Calculated properties

Q: What does HSE06 give for tetragonal Ag2BeSiTe4 (space group I-4)?
A: The calculated widest gap near the Fermi level is 1.773 eV and the calculated gap between filled and empty levels is 1.773 eV.